Computed values

Task: estimate the HSE06 hybrid DFT result for BaLaCuO4 (space group #107) (+3% (001) biaxial strain) (remark: doubtful: it relaxed to a cell whose proportions differ from the given one's by over 8%).
Answer: volume 14.3 Å³ per atom